PBE+D3 run on Mg3ZnO4 (C2/m), neutral Mg vacancy (site 1 of 2), 32-atom cell finished: net spin moment of the cell = 1.991 μB, largest spin moment on one atom = 0.244 μB
HSE06@PBE run on chalcopyrite InGaP2 (I-42d), (110) surface, 6.0 Å film finished: ionization potential = 5.71 eV
GGA-PBEsol run on CoNiB2 (Amm2, no. 38), gold-on-cobalt substitution, Au doping level: 25% finished: density of states within about 0.4 eV of the Fermi level = 0.400 states/eV per atom
HSEsol run on MoW2S3Se3, sheet (remark: doubtful) finished: ionization potential = 6.31 eV
HSE06@PBE run on orthorhombic ZnSiN2, (010) surface, 15.8 Å thick layer finished: ionization potential = 7.11 eV
DFT-LDA run on SnGe2SeTe2 (P3m1, no. 156), (11-20) surface, 4.2 Å thick layer finished: computed band gap = 0.65 eV
GGA-PBE run on GeSiP2, sheet finished: lattice constant a = 3.596 Å, lattice constant b = 21.02 Å, height between the outermost atoms = 4.857 Å
GGA-PBEsol run on cubic GeTe (Fm-3m), (100) surface, 6.0 Å film (remark: doubtful: the cells may differ in a second way, such as a distortion that only some of them made, so their differences needn't come from the stated change) finished: electron affinity = 3.45 eV [experimental value: GeTe (R3m): electron affinity 4.2 eV (2e+20 carriers per cm³, from Al-Al2O3-GeTe junction, tunnelling)]
r2SCAN meta-GGA run on Ni3Cu3Sn2 (Pmm2, no. 25), silver-on-copper substitution (site 2 of 2), site fraction 1/12 finished: density of states within about 0.4 eV of the Fermi level = 0.504 states/eV per atom
GLLB-SC run on ZnO, film with its surfaces parallel to the (110) planes, thickness ≈ 10 Å finished: computed band gap = 2.77 eV
PBE+D3(BJ) run on Bi4Sb4Se6TeS5 (Pm, no. 6) finished: mean distance from Te to its 3 nearest neighbours = 3.016 Å, mean distance from S to its 3 nearest neighbours = 2.704 Å
GGA-PBE run on WC-type MoC, (11-20) surface, 5.8 Å thick layer finished: work function = 4.21 eV [experimental value: MoC (phase not stated): work function 3.8 eV]